With ωB97M-V//ωB97X-D3(BJ), we obtain for a gas-phase ligand-exchange intermediate (reactants TaBr5 + AlH3, products TaHBr4 + AlH2Br) (singlet, with both the old and the new bonds) (remark: not checked against measurements) an enthalpy relative to the separated reactants at 298 K of -131.4 kJ/mol. With ωB97M-V//ωB97X-D3(BJ), we obtain for the prereaction complex for MoOF4(g) + HOSiH2OSiH2OH(g) → MoO(OSiH2OSiH2OH)F3(g) + HF(g) (singlet; second reactant: a molecular model of a pair of neighbouring silanols; surface modeled: silica) (remark: not checked against measurements) an enthalpy relative to the separated reactants at 298 K of -78.9 kJ/mol. With PBE0-D3(BJ)//ωB97X-D3(BJ), we obtain for the entrance-channel complex of the gas-phase IrF6 + HI → IrF5I + HF protolysis (quartet) (remark: not checked against measurements; strong spin-orbit coupling is left out) an enthalpy relative to the separated reactants at 298 K of 5.9 kJ/mol. Calculations on the gas-phase MoOF4···AlCl3 adduct formed prior to ligand exchange to MoOClF3 and AlCl2F (singlet) with r2SCAN-D4//ωB97X-D3(BJ) (remark: not checked against measurements) yield an enthalpy relative to the separated reactants at 298 K of -54.3 kJ/mol. Calculations on a gas-phase ligand-exchange intermediate (reactants TiBr4 + AlH(CH3)2, products TiHBr3 + Al(CH3)2Br) (singlet, with both the old and the new bonds) with r2SCAN-D4//ωB97X-D3(BJ) (remark: not checked against measurements) yield an enthalpy relative to the separated reactants at 298 K of -81.9 kJ/mol. With PBE0-D3(BJ)//ωB97X-D3(BJ), we obtain for the product complex of the gas-phase reaction SiCl3(CH2CH2CH3) + Si(OH)(OSiH3)3 → SiCl2(OH)(CH2CH2CH3) + SiCl(OSiH3)3 (singlet; second reactant: a molecular model of a lone silanol; surface modeled: silica) (remark: not checked against measurements) an enthalpy relative to the separated reactants at 298 K of -34.3 kJ/mol. With r2SCAN-D4//ωB97X-D3(BJ), we obtain for the encounter complex of RuCl2(CO)3 and SiH2 preceding the gas-phase insertion that yields Ru(SiH2Cl)Cl(CO)3 (singlet) (remark: not checked against measurements) an enthalpy relative to the separated reactants at 298 K of -225.1 kJ/mol. With PW6B95-D3(BJ)//ωB97X-D3(BJ), we obtain for the entrance-channel complex of the gas-phase SiCl4 + N2H4 → SiCl3NHNH2 + HCl protolysis (singlet) (remark: not checked against measurements) an enthalpy relative to the separated reactants at 298 K of -25.1 kJ/mol. With r2SCAN-D4//ωB97X-D3(BJ), we obtain for the reactant complex of the gas-phase reaction Ru(chd)(CO)2 + Si(NH2)(OSiH3)3 → RuH(NHSi(OSiH3)3)(chd)(CO)2 (singlet; second reactant: a molecular model of an amino group on oxide; surface modeled: silicon oxynitride; chd: 1,3-cyclohexadiene) (remark: not checked against measurements) an enthalpy relative to the separated reactants at 298 K of -123.0 kJ/mol. Calculations on an intermediate of the gas-phase abstraction MoO2Br2 + SiH3 → MoO2Br + SiH3Br (doublet, with both the old and the new bonds, off the path) with PBE0-D3(BJ)//ωB97X-D3(BJ) (remark: not checked against measurements) yield an enthalpy relative to the separated reactants at 298 K of -91.8 kJ/mol. With PBE0-D3(BJ)//ωB97X-D3(BJ), we obtain for the product complex of the gas-phase silylation Pt(CH3)3Cp + SiH4 → Pt(SiH3)(CH3)3 + CpH (singlet) (remark: not checked against measurements) an enthalpy relative to the separated reactants at 298 K of -23.1 kJ/mol. With r2SCAN-D4//ωB97X-D3(BJ), we obtain for the Al(C2H5)3···CH3 pre-reaction complex for gas-phase abstraction leading to Al(CH3CH)(C2H5)2 + CH4 (doublet) (remark: not checked against measurements) an enthalpy relative to the separated reactants at 298 K of -32.4 kJ/mol. With PBE0-D3(BJ)//ωB97X-D3(BJ), we obtain for the entrance-channel complex of the gas-phase InF3 + HCOOH → In(HCOO)F2 + HF protolysis (singlet) (remark: not checked against measurements) an enthalpy relative to the separated reactants at 298 K of -142.2 kJ/mol. Calculations on the product complex of the gas-phase ligand exchange TiI4 + Al(N(CH3)2)3 → Ti(N(CH3)2)I3 + Al(N(CH3)2)2I (singlet) with r2SCAN-D4//ωB97X-D3(BJ) (remark: not checked against measurements) yield an enthalpy relative to the separated reactants at 298 K of -141.7 kJ/mol. Calculations on the pre-reaction complex of the gas-phase protolysis WF6 + (CH3)2NNH2 → W(CH3N(CH3)NH)F5 + HF (singlet) with ωB97M-V//ωB97X-D3(BJ) (remark: not checked against measurements) yield an enthalpy relative to the separated reactants at 298 K of -48.8 kJ/mol. Calculations on the reactant complex of the gas-phase protolysis MoOCl4 + CH3CH(CH3)OH → MoO(CH3CH(CH3)O)Cl3 + HCl (singlet) with r2SCAN-D4//ωB97X-D3(BJ) (remark: not checked against measurements) yield an enthalpy relative to the separated reactants at 298 K of -68.4 kJ/mol.